Calculations on the band of the twist of CH2 bonded to C and N (3 modes per cell) at the reacting site after the step Si-H* + Hf(NEtMe)4 → Si-Hf(NEtMe)3* + HNEtMe on Si(111), with one H on each top Si atom (1.2 nm² cell) with DFT-PBEsol (remark: the product may have lower forms) yield a harmonic wavenumber (intensity-weighted mean) of 1277 cm-1. With r2SCAN+rVV10, we obtain for the band of the skeletal bend at CH bonded to two C and Hf (the lower in wavenumber of 2 such; 2 modes per cell) at the reacting site before the step O-H* + O-Hf(C5H5)(NMe2)2* → (O)2Hf(C5H5)(NMe2)* + HNMe2 (earlier: HfCp(NMe2)3 binds at O-H and loses NMe2 as HNMe2) on amorphous SiO2 with 4.1 OH per nm² (1.5 nm² cell) (remark: such values missed their lab check in r2SCAN+rVV10; one small patch, and a learned potential made the glass) a harmonic wavenumber (intensity-weighted mean) of 631 cm-1 and a harmonic wavenumber with D in place of H of 554 cm-1.